Simulation summary

| Formula | System | Method | Remark | E_onset (O K-edge, σ = 0.25 Mb) [eV] | Intensity-weighted mean energy of the O K-edge absorption (528–548 eV) [eV] | Energy position of peak 1 of 5 in the O K-edge X-ray absorption near-edge structure [eV] | Energy position of oxygen K-edge XANES peak 2 of 5 [eV] | O K-edge absorption peak energy (3rd of 5 peaks) [eV] | Photon energy of the 4th of 5 absorption maxima at the oxygen K edge [eV] |
|---|---|---|---|---|---|---|---|---|---|
| amorphous InGaZnO4 (cooled at 3 K/ps) | O atom (neighbours In at 2.03 Å (which has 5 O), In at 2.13 Å (5 O), In at 2.20 Å (6 O); 2.76 Å from the defect) at an O vacancy (charge +2; the missing O was bonded to 1 In and 1 Ga; nearest metals In at 2.3 Å, Zn at 2.9 Å, Ga at 3.1 Å, In at 3.2 Å and In at 3.3 Å), 1 eV broadening, energy scale calibrated to ZnO's measured peak | LAK with a full core hole on r²SCAN geometries | such values missed their lab check; a learned potential made the glass; includes a lasting rearrangement of the glass | 529.90 | 538.06 | 530.3 | 532.8 | 536.2 | 538.7 |